Simulation summary

Crystal  Case  Functional  Remark  Result
decomposition of adsorbed SiCl3N(C(CH3)(NCH3))(CH3) to adsorbed N,N'-dimethylacetamidinate and adsorbed SiCl3 over the Ni/Si-terminated (111) surface of NiSi  Me-amd: N,N'-dimethylacetamidinate  rev-vdW-DF2  this method missed its lab check; a lower, chelated state may have been missed; only an estimate, as no saddle converged  activation energy (Ea) relative to the adsorbed reactant state 0.68 eV
CH2CHC(ads) → CHCHC(ads) + H(ads) on the Ru(0001) surface  -  optB88-vdW//rev-vdW-DF2  the same calculation in rev-vdW-DF2 missed its lab check  activation energy (Ea) relative to the adsorbed reactant state 0.38 eV
dissociation of adsorbed HCHO into adsorbed HCO and H on Mo/Si-terminated tetragonal MoSi2(110)  -  r²SCAN+rVV10//rev-vdW-DF2  the same calculation in rev-vdW-DF2 missed its lab check  activation energy (Ea) relative to the adsorbed reactant state 0.64 eV; saddle-point energy with respect to the gaseous reactant -1.55 eV
BCl* + * → B* + Cl* on Mo(321), with * a surface site  -  RPBE//rev-vdW-DF2  -  activation energy (Ea) relative to the adsorbed reactant state 0.03 eV
dissociation of adsorbed CH2OH into adsorbed CH2 and OH on the Si-terminated CoSi2(111) surface  -  rev-vdW-DF2  this method missed its lab check  activation energy (Ea) relative to the adsorbed reactant state 0.31 eV
Al(C2H5)F(a) → Al(C2H5)(a) + F(a) on the Al-terminated (110) face of Al3Ta  -  RPBE//rev-vdW-DF2  the top lies below the separated reactants or products  activation energy (Ea) relative to the adsorbed reactant state 0.53 eV
AlClF(a) → AlCl(a) + F(a) on the Al-terminated (100) face of RuAl  -  r²SCAN+rVV10//rev-vdW-DF2  the same calculation in rev-vdW-DF2 missed its lab check  activation energy (Ea) relative to the adsorbed reactant state 0.85 eV
reaction Ni(tmeda)(C2H4)Cl* → Ni(tmeda)Cl* + C2H4* on Al/Ni-terminated NiAl(110)  tmeda: tetramethylethylenediamine  optB88-vdW//rev-vdW-DF2  the same calculation in rev-vdW-DF2 missed its lab check; a bond is so stretched that an adsorbate may be little more than its pieces; only an estimate, as no saddle converged  activation energy (Ea) relative to the adsorbed reactant state 0.08 eV
SiHF2(ads) → SiHF(ads) + F(ads) on the Ir(111) surface  -  rev-vdW-DF2  this method missed its lab check  activation energy (Ea) relative to the adsorbed reactant state 1.26 eV
CH3CHO(ads) → CH2CHO(ads) + H(ads) on the Cu(111) surface  -  r²SCAN+rVV10//rev-vdW-DF2  the same calculation in rev-vdW-DF2 missed its lab check  activation energy (Ea) relative to the adsorbed reactant state 0.78 eV; saddle-point energy with respect to the gaseous reactant 0.25 eV
BCl* + * → B* + Cl* on Ni(111), with * a surface site  -  rev-vdW-DF2  this method missed its lab check  activation energy (Ea) relative to the adsorbed reactant state 1.22 eV
CHCHC* → CHC* + CH* on the Si-terminated TiSi(210) surface (b < c < a)  -  RPBE//rev-vdW-DF2  -  activation energy (Ea) relative to the adsorbed reactant state 1.38 eV